Computed values

compound & space group & case & theory & remark & result \\
\hline
HgZn2S2Se & R3m & (11-20) surface, 5.9 Å film & DFT-HSE06 & - & computed band gap 2.67 eV \\
Cu2MoCl6 & R-3 & - & DFT (LDA) & - & magnetic moment 0.22 μB per atom \\
MgZn$_{5}$B$_{2}$N$_{6}$ & I4/mmm, No. 139 & - & DFT-HSE06 & - & computed band gap 0.00 eV \\
WPt$_{3}$Cu$_{2}$ & P4/mmm, No. 123 & - & DFT-HSE06 & - & density of states within about 0.2 eV of the Fermi level 0.368 states/eV per atom \\
GaAl$_{3}$As$_{3}$Sb & P3m1, No. 156 & - & TPSS & - & electron effective mass 0.09 electron masses \\
Hf$_{2}$ZrCN$_{2}$ & Immm, No. 71 & (001) slab, 9.7 Å thick film & DFT-PBEsol & - & computed band gap 0.00 eV \\
MgInVCl$_{6}$ & P312, No. 149 & - & mBEEF & - & density of states within about 0.2 eV of the Fermi level 0.470 states/eV per atom; spin polarisation near the Fermi level 98.77 %; largest spin moment on one atom 2.178 μB \\
PuZnPd & Imma, No. 74 & - & DFT-PBEsol & - & density 12.89 g/cm³; mean distance to the nearest neighbour 2.774 Å; lattice constant a 5.202 Å; lattice constant b 5.522 Å; lattice constant c 7.459 Å; mean distance from Zn to its 6 nearest neighbours 2.640 Å \\
ScNiCu & Cmcm, No. 63 & - & DFT-PBEsol & - & density of states within about 0.2 eV of the Fermi level 0.747 states/eV per atom; shear modulus (Hill average) 43.52 GPa; Young's modulus (Hill average) 117.4 GPa; Poisson's ratio (Hill average) 0.348; longitudinal speed of sound in a polycrystal 5.364 km/s; transverse speed of sound in a polycrystal 2.587 km/s \\
MgSnCoF6 & P312 & (11-20) surface, 10.6 Å film & WC & doubtful: it includes the strain energy of another functional's geometry & surface energy 0.64 J/m² \\
BaGa$_{4}$O$_{7}$ & Pmn2$_{1}$, No. 31 & Cd$_\text{Ga}$ center (site 1 of 2), 1 of 16 replaced & DFT-HSE06 & - & lattice constant a 13.35 Å; lattice constant b 5.407 Å; lattice constant c 4.983 Å; mean distance from the doped site to its 4 nearest neighbours 2.222 Å; change in volume per atom 1.067 % \\
CrRu$_{2}$ & C2/m, No. 12 & (001) slab, 12.0 Å thick film & DFT-r2SCAN & doubtful & density of states within about 0.2 eV of the Fermi level 0.967 states/eV per atom; spin polarisation near the Fermi level 5.68 %; largest spin moment on one atom 3.012 μB \\
Fe$_{2}$Co$_{3}$Ge & P-3m1, No. 164 & - & DFT-PBEsol & - & transverse speed of sound in a polycrystal 3.144 km/s; elastic Debye temperature 468.7 K \\
blossite (copper(II) pyrovanadate) & - & (010) slab, 15.2 Å thick film & HISS & not the ground state & ionization energy 8.45 eV \\
Ce2CuO4 & I4/mmm & - & DFT-r2SCAN & doubtful & density of states within about 0.4 eV of the Fermi level 0.723 states/eV per atom \\
Ti$_{8}$Ir$_{2}$Ga & C2/m, No. 12 & (001) slab, 11.9 Å thick film & HISS & doubtful: it includes the strain energy of another functional's geometry & surface energy 2.88 J/m² \\
MgSO4 & I41/amd & (110) surface, 7.0 Å film & r2SCAN+rVV10 & - & ionization energy 8.22 eV \\
SbGaS$_{2}$Te & Cc, No. 9 & Bi$_\text{Te}$ center, 1 of 6 replaced & DFT-HSE06 & - & computed gap between filled and empty levels 0.000 eV \\
ScAl$_{2}$N$_{3}$ & P3m1, No. 156 & neutral Sc$_\text{Al}$ center (site 3 of 4), simulation box of 48 atoms & DFT-r2SCAN & - & mean outward shift of the defect site's first shell of neighbours 0.129 Å; largest shift of a host atom 0.137 Å \\
KCrTe2 & R-3m & - & rMS-RPBEl & - & magnetic moment 0.75 μB per atom \\
MgS$_{2}$ & Pa-3, No. 205 & (110) slab, 8.6 Å thick film & TPSS & - & electron affinity 3.19 eV \\
VWSn & I4/mmm, No. 139 & (110) slab, 4.5 Å thick film & DFT-PBEsol & - & surface energy 1.99 J/m² \\
Ti5In2 & C2/m & Ga substituting for In, 1 in 8 & r2SCAN+D3(BJ)+SOC & doubtful: it includes the strain energy of another functional's geometry & substitution energy -0.51 eV \\
KZnInCl$_{6}$ & C2, No. 5 & - & DFT-PBEsol & - & volume 27.5 Å³ per atom \\